DFT results

| Crystal | Symmetry | System | Method | Remark | E_surf [J m⁻²] |
|---|---|---|---|---|---|
| SrPtIn(10-10) surface | P-62m | 6.6 Å film | SevenNet-0 (machine-learned potential) | - | 0.55 |
| HfTaNb(11-20) surface | P3m1 | 7.0 Å film | hybrid DFT (HSE06) | doubtful: it includes the strain energy of another functional's geometry | 2.20 |
| YScAgZn(110) surface | F-43m | 4.9 Å film | DFT-PBEsol | - | 1.17 |
| VIr2(001) surface | I41/amd | 5.8 Å film | PET-OMat-S (machine-learned potential) | - | 3.20 |
| Mg5Pd6Sn(001) surface | P2/m | 13.2 Å film | DFT-PBEsol | - | 1.29 |
| ordered Mg0.2Cd0.8Te(11-20) surface | R3m | 9.2 Å film | SG4 | doubtful: it includes the strain energy of another functional's geometry | 0.25 |
| ordered In0.4Al0.6P0.6As0.4(100) surface | Imm2 | 8.1 Å film | DFT (r2SCAN) | - | 0.79 |
| Mg5Pd4Sn(110) surface | P4/mmm | 8.8 Å film | hybrid DFT (HSE06) | doubtful: it includes the strain energy of another functional's geometry | 0.99 |